DFT results

Zr-Be-Hg compound ZrBeHg in Cmcm
functional: r2SCAN
absorption of a small sphere in water (400 to 700 nm): 10 μm²/μm³
absorption of a small sphere in water (700 to 1350 nm): 3.2 μm²/μm³